First-principles data

Within BLYP, the (10-10) face of CoPdSn2 (space group P-3m1) (film thickness 3.4 Å) is found to have a workfunction of 4.0 eV.
Within r2SCAN, Zn substituting for Cu in SrNiCuGa (space group R3m) (1 in 8) is found to have a density of states within about 0.4 eV of the Fermi energy of 0.524 states/eV per atom.
Within optB88-vdW, the (11-20) surface of theta-TaN (space group P-6m2) (7.3 Å film) (remark: doubtful: it includes the strain energy of another functional's geometry) is found to have a specific surface energy of 3.4 J m-2.
Within r²SCAN+SOC, a neutral Ca vacancy in CaIn6Sn (space group P4/mmm) (32-atom cell) (remark: doubtful) is found to have a density of states within about 0.4 eV of the Fermi energy of 0.416 states/eV per atom.